Computed values

amorphous SiO2 with 4.1×10¹⁴ OH/cm², reaction O-H* + MoCp2H2 → O-MoH(C5H5)2* + H2 (MoCp2H2 = bis(cyclopentadienyl)dihydridomolybdenum) at a full inhibitor layer of bis(dimethylamino)dimethylsilane (bound by SiMe2(NMe2)2 + H* → SiC4H12N* + C2H7N; 2.1 per nm²), less one molecule per cell,, 1.45 nm² cell by r²SCAN+rVV10 (remark: not checked against measurements; a spectator ligand has slipped on or left its metal; includes a rearrangement of the surface; one patch of a glass that a learned potential made; the reference layer relaxed to a lower form; the slab has a lower form) -> apparent activation energy relative to the separated reactants 1.91 eV, activation barrier relative to the adsorbed state 2.66 eV, inhibitor-induced shift in transition-state energy (inhibited minus uninhibited surface, each at its best site) 1.70 eV